Calculations on the aqueous oxidation of the Si-Ge bond of SiH2(OH)-GeH3 (a cluster model of SiGe) by ClO⁻ (3 further explicit waters, etchant at 1 mol/L, one-step oxidation) with ωB97M-V/C-PCM//B3LYP-D4 (remark: this method missed its lab check; only the oxidant's O transfer was searched, and its Cl transfer may be much faster; ωB97M-V's barriers for Ge and SiGe are far above those from measured etch rates) yield a Gibbs energy barrier at 25 °C (largest rise from the reactants or any minimum reached first) of 32.5 kJ/mol and a log10 of the Eyring rate per bond in s⁻¹ (25 °C, 1 mol/L of etchant) of 7.1. With r2SCAN-D4/SMD//B3LYP-D4, we obtain for H3PO4-mediated Al–As bond scission in the AlAs model cluster Al(OH)2(H2O)-AsH2 in water (3 further explicit waters, etchant at 1 mol/L, an alternative to the lowest path found, direct path with no adduct) (remark: this method missed its lab check; the metal has fewer neighbors than in many solids, so may react far more easily than its film; the metal may hold too few waters; ωB97M-V's barriers on metals are below measured ones) a Gibbs energy barrier at 25 °C (largest rise from the reactants or any minimum reached first) of 34.2 kJ/mol. With ωB97M-V/C-PCM//B3LYP-D4, we obtain for the aqueous oxidation of the Si-H bond of Si-H on the dimer of a nine-atom cage cut from Si(100) and capped with H (a cluster model of silicon) by H2O2 with F⁻ (3 further explicit waters, etchant at 1 mol/L, its parts already together, multistep oxidation) (remark: this method missed its lab check) a Gibbs energy barrier at 25 °C (largest rise from the reactants or any minimum reached first) of 126.6 kJ/mol and a log10 of the Eyring rate per bond in s⁻¹ (25 °C, 1 mol/L of preassociated etchant) of -9.4. With ωB97M-V/SMD//B3LYP-D4, we obtain for HCl-mediated Y–O bond scission in the Y2O3 model cluster YCl2(H2O)-OY(OH)2(H2O) in water (3 further explicit waters, etchant at 1 mol/L, its parts already together, an alternative to the lowest path found, a path on which the metal first binds the new group) (remark: this method missed its lab check; the metal has fewer neighbors than in many solids, so may react far more easily than its film; the metal may hold too few waters; ωB97M-V's barriers on metals are below measured ones; forms with a further bridge, which can be much lower, were left out) a Gibbs energy barrier at 25 °C (largest rise from the reactants or any minimum reached first) of 63.0 kJ/mol.